Within HSE06, As7FeGe8Te20 (#8) is found to have a calculated bandgap energy of 0.53 eV.
Within r2SCAN0, Ag8Bi7F32Ir (#12) (NSP calculation) is found to have a calculated bandgap energy of 4.20 eV.
hafnium carbodiimide (Hf(CN2)2) (#60) was studied in r2SCANh, where its calculated bandgap energy equals 3.80 eV.
Within HSE06, Cs2NiFe(CN)6 (Fm-3m) is found to have a calculated bandgap energy of 5.40 eV.